First-principles data

| crystal | symmetry | system | functional | remark | smallest eigenvalue of the on-site force-constant matrix of Fe [eV/Å²] | intermediate principal on-site spring constant k_mid of iron [eV/Å²] | on-site spring constant k_max of iron in the direction of greatest stiffness [eV/Å²] |
|---|---|---|---|---|---|---|---|
| cubic BAs | F-43m | Fe_i defect, net charge: +1, number of unpaired electrons: 3 | r2SCAN meta-GGA | rough, as its electronic state depends on the k-points | 8.8 | 8.8 | 14.8 |